Computed values

HSE06+D3 run on C8H9FN2O3 (P-1) (remark: doubtful) finished: mean electron mass = 3.73 electron masses